According to optB88-vdW, 1T-niobium(IV) selenide (-1.2% [11$\bar{2}$0] uniaxial strain) has a N(E) within ~0.2 eV of E$_{F}$ of 0.619 states/eV per atom, an average Fermi velocity of 4.433 10⁵ m/s, a strain energy E$_{s}$ of 1.006 meV/atom and a uniaxial tensile stress (negative in compression) of -1.382 GPa.

According to DFT-LDA, ReWS$_{4}$ [No. 160] (remark: doubtful: the average over energy may be far from the value at the Fermi level itself, and can even change the other way) has a N(E) within ~0.2 eV of E$_{F}$ of 0.671 states/eV per atom.

According to vdW-DF2, Sc$_{3}$Al [No. 221] (lattice fixed to that of Sc$_{3}$Sn) has a N(E) within ~0.2 eV of E$_{F}$ of 1.663 states/eV per atom, an average Fermi velocity of 1.961 10⁵ m/s, a G$_{H}$ of 31.68 GPa, a Young's modulus (Voigt–Reuss–Hill average) of 77.32 GPa, an elastic constant C$_{11}$ of 80.63 GPa and an elastic constant C$_{12}$ of 28.82 GPa.

At the DFT (r2SCAN) level, YRh$_{2}$B$_{2}$C [No. 139] (pressurized to 20 GPa) shows a N(E) within ~0.2 eV of E$_{F}$ of 0.300 states/eV per atom.

At the MS1 level, In3Se2 [R-3m] shows a N(E) within ~0.2 eV of E$_{F}$ of 0.239 states/eV per atom.

According to DFT-LDA, La$_{3}$Ru$_{2}$Zn$_{4}$ [No. 12] has a N(E) within ~0.2 eV of E$_{F}$ of 0.580 states/eV per atom.

At the DFT (PBEsol) level, Mg$_{6}$CuGa [No. 38] (+0.75% shear deformation between [100] and [010]) (remark: doubtful: the k-mesh, or the interpolation on it, may be too coarse) shows a N(E) within ~0.2 eV of E$_{F}$ of 0.292 states/eV per atom.

According to DFT (PBEsol), SrPdSe [No. 109] has a N(E) within ~0.2 eV of E$_{F}$ of 0.076 states/eV per atom.

At the DFT-LDA level, Sc$_{4}$AgNi$_{2}$Zn [No. 166] shows a N(E) within ~0.2 eV of E$_{F}$ of 0.777 states/eV per atom.

According to HISS, MnNiSi [P63/mmc] has a N(E) within ~0.2 eV of E$_{F}$ of 0.241 states/eV per atom, a spin polarization near the Fermi level of -3.79 % and a maximum site-projected spin moment of 4.173 Bohr magnetons.

According to DFT-LDA, Hf$_{2}$Ir$_{2}$Co$_{2}$InAl [No. 115] has a N(E) within ~0.2 eV of E$_{F}$ of 0.626 states/eV per atom, a spin polarization near the Fermi level of -3.59 % and a maximum site-projected spin moment of 0.660 Bohr magnetons.

According to rev-vdW-DF2, PbBiTe3 [P21/m] has a N(E) within ~0.2 eV of E$_{F}$ of 0.465 states/eV per atom.

According to hybrid DFT (HSE06), Ag2InSbSe4 [I-4m2] (-1% biaxial strain in the (001) plane) has a N(E) within ~0.2 eV of E$_{F}$ of 0.158 states/eV per atom.

According to DFT-LDA, Ga$_{2}$Se$_{2}$Te [No. 160] (lattice fixed to that of Sb$_{2}$Se$_{2}$Te) has a N(E) within ~0.2 eV of E$_{F}$ of 0.420 states/eV per atom.

At the DFT (r2SCAN) level, KLiAuAs [R3m] (on the lattice of KLiTlAs) shows a N(E) within ~0.2 eV of E$_{F}$ of 0.152 states/eV per atom and an average Fermi velocity of 4.828 10⁵ m/s.

According to DFT (r2SCAN), WN (tungsten mononitride) [No. 109] has a N(E) within ~0.2 eV of E$_{F}$ of 0.353 states/eV per atom and an average Fermi velocity of 6.181 10⁵ m/s.